r²SCAN+U run on Pb2MnTeO6 (Fm-3m, no. 225) finished: electrons per atom (filled shells, Te 5s) = 0.7, band centre from the valence band top (filled shells, Te 5s) = -10.90 eV, electrons per atom (filled shells, Te 5p) = 1.2, band centre from the valence band top (filled shells, Te 5p) = -7.02 eV, electrons per atom (filled shells, O 2p) = 5.1, band centre from the valence band top (filled shells, O 2p) = -3.82 eV
r²SCAN+rVV10 run on C13HF9N2 (P-1) finished: electrons per atom (filled shells, C 2p) = 2.3, band centre from the valence band top (filled shells, C 2p) = -5.99 eV, electrons per atom (filled shells, H 1s) = 0.4, band centre from the valence band top (filled shells, H 1s) = -8.49 eV, electrons per atom (filled shells, N 2p) = 3.3, band centre from the valence band top (filled shells, N 2p) = -5.29 eV
DFT-r2SCAN run on Y3Zn2Ga9 (Immm, no. 71) finished: electrons per atom (filled shells, Y 4d) = 2.3, band centre from the Fermi level (filled shells, Y 4d) = -2.59 eV, electrons per atom (filled shells, Zn 3d) = 9.9, band centre from the Fermi level (filled shells, Zn 3d) = -7.99 eV, electrons per atom (filled shells, Ga 4s) = 1.1, band centre from the Fermi level (filled shells, Ga 4s) = -7.04 eV
DFT-r2SCAN run on BaPd2InSn (P4/nmm) finished: electrons per atom (filled shells, In 5p) = 2.2, band centre from the Fermi level (filled shells, In 5p) = -2.24 eV, electrons per atom (filled shells, Sn 5s) = 1.5, band centre from the Fermi level (filled shells, Sn 5s) = -7.20 eV, electrons per atom (filled shells, Sn 5p) = 2.8, band centre from the Fermi level (filled shells, Sn 5p) = -2.58 eV